crystal  symmetry  method  result
NiAuF6  C2/c  r²SCAN+U  average Bader volume of Ni 8.5 Å3; average Bader volume of Au 13.1 Å3; average Bader volume of F 12.7 Å3
Ti3Nb  I4/mmm  r²SCAN  average Bader volume of Ti 14.6 Å3; average Bader volume of Nb 26.5 Å3
C3H10Cl2N2  P2_1/c  r²SCAN+rVV10  average Bader volume of C 8.7 Å3; average Bader volume of H 5.0 Å3; average Bader volume of N 10.4 Å3; average Bader volume of Cl 30.6 Å3
Rh5CuAl4  P4/mmm  r²SCAN  average Bader volume of Rh 20.1 Å3; average Bader volume of Cu 10.7 Å3; average Bader volume of Al 4.9 Å3
Au4InGaBi2  P2/m  r²SCAN  average Bader volume of Au 24.8 Å3; average Bader volume of In 18.3 Å3; average Bader volume of Ga 14.4 Å3; average Bader volume of Bi 25.4 Å3
Na2LiMnCl6  P1  r²SCAN+U  average Bader volume of Na 9.5 Å3; average Bader volume of Li 3.9 Å3; average Bader volume of Mn 9.7 Å3; average Bader volume of Cl 31.9 Å3
NbPt8Zn2  C2/m  r²SCAN  average Bader volume of Nb 11.4 Å3; average Bader volume of Pt 16.8 Å3; average Bader volume of Zn 10.3 Å3
CuFe3(PO4)4  Pm  r²SCAN+U  average Bader volume of Cu 9.7 Å3; average Bader volume of Fe 8.0 Å3; average Bader volume of P 2.8 Å3; average Bader volume of O 14.7 Å3
TbCoC  P4_2/mmc  r²SCAN  average Bader volume of Tb 15.9 Å3; average Bader volume of Co 16.8 Å3; average Bader volume of C 13.4 Å3
Rb2HgPaCl6  R3  r²SCAN+rVV10  average Bader volume of Rb 28.9 Å3; average Bader volume of Hg 46.2 Å3; average Bader volume of Pa 19.6 Å3; average Bader volume of Cl 35.9 Å3
Zr2GeC MAX phase  -  r²SCAN  average Bader volume of Zr 13.5 Å3; average Bader volume of Ge 24.5 Å3; average Bader volume of C 14.7 Å3
Sc6RhBi2  P-62m  r²SCAN  average Bader volume of Sc 14.2 Å3; average Bader volume of Rh 40.1 Å3; average Bader volume of Bi 41.9 Å3